First-principles data

C2H2 adsorbed on Ir(111) precovered with 16.5 Si per nm² (1.03 nm² cell) was studied in r2SCAN+rVV10//rev-vdW-DF2 (remark: the same calculation in rev-vdW-DF2 missed its lab check on clean surfaces; the surface itself rearranges; the layer has a lower arrangement that the search missed; the layer is metastable), where its binding energy to the surface (negative if bound) equals -3.76 eV and its E_ads − E_ads(clean surface), positive if weaker equals -0.38 eV.
Within r2SCAN+rVV10, anatase TiO2 with 2 Ga for Ti and 1 Mo for Ti in 16 formula units (lowest arrangement found, stress-free, space group P-4m2) (remark: not checked against measurements) is found to have a mean bond distance around Ti of 1.944 Å, a shortest Ti–ligand distance of 1.902 Å, a CN_eff(Ti) of 5.9, a maximum atomic displacement of Ti relative to its ideal position of 0.09 Å, a mean bond distance around Ga of 1.968 Å and a shortest Ga–ligand distance of 1.924 Å.
the gas-phase silylation AlCl3 + SiH2Cl2 → Al(SiHCl2)Cl2 + HCl was studied in ωB97X-D3(BJ), where its length of the new hydrogen–chlorine bond in the second reaction product equals 1.28 Å and its Mayer bond order between the newly bonded H and Cl atoms in the second product equals 0.99.
Within ωB97X-D3(BJ), gaseous Hf(CH3O)Cl3 is found to have a net dipole moment of 3.44 D.
Within r2SCAN meta-GGA, a S_O center in periclase (magnesia) (charge-neutral) is found to have a S self-force constant (same in all directions) of 21.6 eV/Å².
Within harmonic transition-state theory on rev-vdW-DF2, the reaction CpH* → (Cp)* + H* on Ni-terminated δ-Ni2Si(100) (axes b < a < c) (remark: this method missed its lab check on barriers) is found to have a decadic logarithm of the forward rate coefficient in s⁻¹ at 200 °C of 3.8, a decadic logarithm of the forward rate coefficient in s⁻¹ at 300 °C of 5.5, a decadic logarithm of the forward rate coefficient in s⁻¹ at 400 °C of 6.7, a log₁₀(k_−1/s⁻¹), reverse step, per site with θ = 1 for each reacting adsorbate, T = 300 °C of 6.4 and a reactive sticking coefficient at 300 °C (log10) of 0.0.
Within PBEsol on r2SCAN geometries, Mg_Ti in a-TiN (average over sites) (remark: not checked against measurements; a learned potential made the glass) is found to have an E_sub (vs. bulk Mg and bulk Ti) of 1.58 eV.
thermal ALD of NbSi2 on Si-terminated NbSi2(10-12) from NbH3Cp2, then Si3H8 (doses: 10 Pa for 2 s then 100 Pa for 10 s, with 5 s purges) was studied in a mean-field microkinetic model on r2SCAN+rVV10//rev-vdW-DF2 (worse than guessing on published processes) (remark: this model missed its lab check; the model has no sink for the precursor's carbon, so any that stays limits growth; saturation is unsure, as dense layers rebuild the surface; no growth of NbSi2, with solid SiC favoured; that may be false, as this functional puts deposition too far uphill), where its net number of Nb atoms deposited per unit area per cycle at 400 °C equals 0.00 atoms/nm² and its net number of Si atoms deposited per unit area per cycle at 400 °C equals 0.00 atoms/nm².
an isolated slab with 4 metal-atom layers built from bulk ferroelectric Pca21 Hf0.5Zr0.5O2 in the (001) orientation (polar axis along c, alternating Hf/Zr layers, substitution of 2 F for one O, 2 per face per 26 Å² cell, face polarity labels taken from the as-cut slab) was studied in r2SCAN+rVV10 (remark: not checked against measurements; the film left that phase as it relaxed, and what it became depends on the search), where its cation interlayer distance d_1,2, counted from the positive polar face equals 2.815 Å, its cation interlayer distance d_2,3, counted from the positive polar face equals 2.333 Å and its cation interlayer distance d_3,4, counted from the positive polar face equals 2.815 Å.
Within GGA-PBEsol, m-ZrO2 (012) twin boundary (remark: not checked against measurements; a lower structure may exist; may depend on the cell's size) is found to have a grain boundary energy per unit area of 1.463 J/m^2.
Within GGA-PBEsol, rutile-structured TiO2 with 1 neodymium substituted for titanium and 1 interstitially incorporated hydrogen per 8 formula units (most stable configuration found, fully relaxed cell, P1 symmetry, parent rutile axes a ≤ b, monodomain response at 0 K and fixed strain) (remark: the same calculation in r2SCAN+rVV10 missed its lab check; the rutile cell is partly reconstructed; the cell is polar, so this may be a frozen ferroelectric's response; undoped rutile TiO2 comes out much too soft) is found to have a Tr(ε_static)/3 of 45.1, a static dielectric constant along a of 37.5, a static κ along the b axis of 41.5 and an ε_c(0) of 56.3.
Within r2SCAN molecular dynamics, one impact of a neutral 8 eV He atom on clean W(100) (incidence: normal, impact parameters: 0.90 Å (first-layer W) and 1.31 Å (W, 1.5 Å deep), slab temperature: 0 K, depth origin: topmost host atom, positive downward) (remark: one trajectory, not a mean) is found to have a projectile depth d(t = 0.7 fs) of -3.37 Å, a projectile depth d(t = 4 fs) of -2.72 Å, a projectile depth d(t = 7.3 fs) of -2.07 Å, a projectile depth d(t = 10.8 fs) of -1.42 Å, a projectile depth d(t = 14.7 fs) of -0.88 Å and a projectile depth d(t = 15.5 fs) of -0.84 Å.